DFT results

Calculations on orthorhombic ordered Hf0.75Zr0.125Ti0.125O2 [No. 38] with PBEsol yield a ΔH_mix relative to Hf3TiO8 (I-42m) and Hf3ZrO8 (I-42m) of 11.06 meV per atom.